DFT results

Q: What does RPBE at r2SCAN's lattice give for the Cu interstitial adjacent to substitutional C on the Si site (Cu(i)–C(Si)) in quartz (SiO2) in P3221 (charge +1, C2 symmetry, local vibrational mode: the 2nd highest of 4, in a phonon gap) (remark: its lab check passed, but had no case like this; the structure may be metastable in r2SCAN)?
A: The harmonic frequency ω is 927 cm^-1.

Q: What does r2SCAN+rVV10 give for the band of the scissor of BH2 bonded to Si (one mode per cell) at the reacting site after the step BH3(g) → BH2* + H* (at the two atoms of one dimer (bare Si and bare Si)) on Si(001)-2×1 surface without adsorbates (2.4 nm² cell) (remark: the product may have lower forms)?
A: The harmonic frequency ω is 1103 cm^-1 and the harmonic wavenumber ν̃ of the deuterated analogue (D instead of H) is 848 cm^-1.